According to HSE06, PtAl (Pnma, #62) has a density of states within about 0.4 eV of the Fermi level of 0.246 states/eV per atom.

According to vdW-DF-cx, SbRuO3 (R3c, #161) (on the lattice of SbCrO3) has a density of states within about 0.4 eV of the Fermi level of 0.584 states/eV per atom.

At the PBEsol+SOC level, Sr3LaFe4C4 (I4mm, #107) shows a density of states within about 0.4 eV of the Fermi level of 0.784 states/eV per atom.

At the r²SCAN+D3(BJ)-ATM level, Ti3In (Fmmm, #69) (remark: doubtful: the average over energy may be far from the value at the Fermi level itself, and can even change the other way) shows a density of states within about 0.4 eV of the Fermi level of 0.998 states/eV per atom.